regular Si atom (as a self-trapping site) near the interface of monoclinic HfO2(001) on amorphous SiO2, 4-coordinated site (all O) in amorphous SiO2, 0.6 Å away from interface 1 | DFT-r2SCAN (remark: one site in one model; a metastable level in HSE06; includes a wider rearrangement of the stack; the carrier is trapped on other atoms nearby; the same calculation in HSE06 missed its lab check) | thermodynamic transition level ε(-1/-2) referenced to the valence band maximum of monoclinic HfO2 3.93 eV